DFT results

[PBEsol on HSE06 geometries] AlN, complex formed by a germanium dopant on an aluminum site and an yttrium dopant on an aluminum site (Ge_Al–Y_Al), charge 0, spin 1/2, about C1 symmetry, nucleus: Al with 4 N at 1.87 to 1.90 Å, 3.17 Å from the atom with the most spin (remark: this charge is never the stable one): ²⁷Al quadrupolar coupling constant = -1.96 MHz, ∫(ρ↑ − ρ↓) dV over the atom's Voronoi cell = 0.012 electrons
[r2SCAN on HSE06 geometries] alpha-Al2O3 (R-3c), Ta on Al's site, charge -1, spin 3/2, about C3 symmetry, nucleus: Al with 6 O at 1.84 to 2.01 Å, 3.51 Å from the atom with the most spin, mean of 3 alike: ²⁷Al quadrupolar coupling constant = -6.64 MHz, ∫(ρ↑ − ρ↓) dV over the atom's Voronoi cell = 0.005 electrons